DFT results

LaRhGa2 [Cmmm] by r²SCAN -> colour parameter L* 76, a* (CIELAB colour) 7, CIELAB b* 5, C* value in CIELAB color space 8
Hf2TiIrAu2Al3 [Amm2, #38] by r²SCAN -> colour parameter L* 76, a* (CIELAB colour) 3, CIELAB b* 2, C* value in CIELAB color space 4
TaMoPt2 [P4/mmm, #123] by r²SCAN -> colour parameter L* 82, a* (CIELAB colour) -1, CIELAB b* -1, C* value in CIELAB color space 1
CaAu2Sb2 [P21/m] by r2SCAN+rVV10 -> colour parameter L* 77, a* (CIELAB colour) 0.00, CIELAB b* 0.00, C* value in CIELAB color space 0.00
Sc6Ga2CO [Fm-3m, #225] by r²SCAN -> colour parameter L* 76, a* (CIELAB colour) 2, CIELAB b* -1, C* value in CIELAB color space 2
BaLaIn6 [Pmm2, #25] by r²SCAN -> colour parameter L* 83, a* (CIELAB colour) -1, CIELAB b* 1, C* value in CIELAB color space 2
YScAgAu [F-43m, #216] by r²SCAN -> colour parameter L* 73, a* (CIELAB colour) 2, CIELAB b* 34, C* value in CIELAB color space 34
LaMgRh [Pnma, #62] by r²SCAN -> colour parameter L* 79, a* (CIELAB colour) -2, CIELAB b* 0.00, C* value in CIELAB color space 2